scalar-relativistic PBE0 run on isolated neutral H–Lu atom pair, lowest electronic state found, relative to the separated-atom limit (remark: not checked against measurements) finished: interaction energy (1.3 Å apart) = 0.212 eV, interaction energy (1.4 Å apart) = -1.102 eV, interaction energy (1.5 Å apart) = -1.986 eV
LAK + Boltzmann transport run on L12 Al3Lu(111) with 8.3 O atoms per nm², deposited at random and annealed, average of 2 samples, 120 Å² surface supercell (remark: the same calculation in r2SCAN missed its lab check on pure metals) finished: diffuseness 1 - p of electron scattering (share of drift momentum lost, 0 if specular) = 0.841, added resistivity times thickness per surface of a thick film = 18.58 μΩ cm nm
rev-vdW-DF2 run on COOH* → CO* + OH* step on the Si-terminated IrSi(011) surface, indexed with b < a < c (remark: the saddle is mainly another motion than the bond's breaking) finished: C-O distance in the transition state (breaking bond) = 1.38 Å, magnitude of the transition state's imaginary frequency (rigid slab) = 56 cm-1, net Bader charge on the adsorbate in the transition state = -0.32 e, zero-point correction to the forward barrier = -0.04 eV
r2SCAN+rVV10 run on N₂O adsorbed on NH₂/NH₃-terminated AlN(0001), 3 NH₂ and 1 NH₃ per 4 top Al atoms, non-dissociative adsorption, θ = 1.00 nm⁻² (remark: not checked against measurements; the slab has an unscreened polarization field) finished: adsorption energy (negative if bound) = -0.22 eV